Task: estimate the B3LYP-D4/C-PCM result for the intermediate in the aqueous cleavage of the Hf-N bond of HfF3-NHHf(OH)3 (a cluster model of the oxidised surface of a nitride of Hf) by HF (3 further explicit waters, etchant at 1 mol/L, a path on which the metal first binds the new group; at this point: with the bond whole and a new group other than water on the metal).
Answer: Hf–N distance to the leaving group 2.295 Å, new-bond length d(Hf–O) 2.242 Å and angle θ between the newly formed bond and the bond to the leaving group (LG) 90 deg